In3GaNAs3 (R3m), at 8 GPa; r²SCAN; mean atomic volume 21.8 Å³ per atom
Ga2B2N3As (P3m1); r2SCAN+rVV10; a 2.626 Å; unit cell dimension c 16.99 Å; mass density 4.551 g/cm^3; mean NN distance 1.873 Å
CuTaVO6 (P-1), P-1 ordered phase, 67% dissimilar pairs; r²SCAN (remark: not the ground state); magnetic moment 0.11 Bohr magnetons per atom
V2CoNi3 (P4/mmm); PET-OMat-S (machine-learned potential); lowest Γ-point phonon frequency excluding acoustic modes (imaginary reported as negative) 106.5 cm-1
WIr (Cmmm); r2SCAN+rVV10; electronic DOS in a window of about ±0.2 eV centered on the Fermi energy 0.695 states/eV per atom; ⟨vF⟩ 4.177 10⁵ m/s
HfRuFeGe (F-43m); r²SCAN; mass density 12.01 g/cm^3; mean NN distance 2.636 Å; a 6.088 Å; average Hf-site bond length (8 nearest neighbors) 2.636 Å
Cs2CuAuCl6 (I4/mmm); GAM; elastic Debye temperature θD 136.1 K
KTlZn2As2 (P-3m1); SevenNet-l3i5 (machine-learned potential); modulus of rigidity (Hill average) 14.73 GPa; E_Hill 37.41 GPa; C11 81.45 GPa; C12 33.82 GPa; C13 10.03 GPa; C33 24.99 GPa
LiSe2 (Pa-3); LDA; electronic DOS in a window of about ±0.4 eV centered on the Fermi energy 0.767 states/eV per atom
Rh4Ni3 (Cm), external pressure of 7.5 GPa; GGA-PBEsol; mean atomic volume 12.0 Å³ per atom
Ba3Ag3Cd2InGe6 (F222), +1.12% shear strain between [010] and [100]; PET-MAD-S 1.6 (machine-learned potential); E_strained − E_unstrained 0.433 meV atom⁻¹; shear stress 0.496 GPa
NaFeF3 (Cmcm), -2% axial strain in the [010] direction; LDA; magnetic moment 0.80 Bohr magnetons per atom